DFT results

rhombohedral Hf2AlN (R-3m); r2SCAN; density of states within about 0.2 eV of the Fermi energy 0.327 states/eV per atom; mean Fermi velocity ⟨vF⟩ 5.494 10⁵ m/s; orientationally averaged unscreened plasma frequency 4.447 eV; Drude plasma frequency for light polarized in the basal plane 4.469 eV; intraband plasma energy for polarisation parallel to the c axis 4.402 eV; bulk resistivity × MFP, directional mean 16.11 10⁻¹⁶ Ω m²
cubic CuBC4N4 (copper(I) tetracyanoborate) (P-43m), ε_biax = -2.4% in the (001) plane; r2SCAN (remark: without LO-TO splitting); highest phonon wavenumber at q = 0 (without LO–TO splitting) 2318 cm⁻¹
rhombohedral BaSrPdZn (R3m); PET-OMat-S (machine-learned potential); second-order elastic constant C44 1.47 GPa; VRH Poisson's ratio 0.398; polycrystalline P-wave velocity 2.873 km s⁻¹; S-wave velocity of the polycrystalline material 1.185 km s⁻¹; Debye temperature (elastic) 120.4 K
tetragonal MgHgZn2S4 (I-42m); EV93; CBM effective mass 0.25 m₀
NbRh (P4/mmm), -0.8% biaxial strain in the (100) plane; HSE06; lowest zone-center optical phonon frequency (negative if imaginary) 160.6 cm⁻¹
orthorhombic Ti5Pd (Cmmm); HSE06; atomic volume 16 Å³ per atom
orthorhombic Ba3CaSbTe2Cl (Immm); PBEsol; computed band gap 0.5 eV
In2AlN3 (P63mc); PET-MAD-S 1.6+D3(BJ) (machine-learned potential); atomic volume 14 Å³ per atom